Crystal, Space group, Case, Functional, Remark, Result
tetragonal WO3, P4/ncc, "Lu substituting for W, 1 in 8", PBEsol+SOC, "doubtful: the moment doesn't fit the electron count, so bands are partly filled on this k-mesh", total magnetization of the cell 1.973 μ_B; max. atomic spin moment m_s 0.905 μ_B; maximum on-site orbital magnetic moment (absolute value) 0.013 μ_B
W-Mo-Al compound WMo5Al2, P-4m2, "Ti_W, substitution level 1/4", r²SCAN, -, substitutional energy -0.66 eV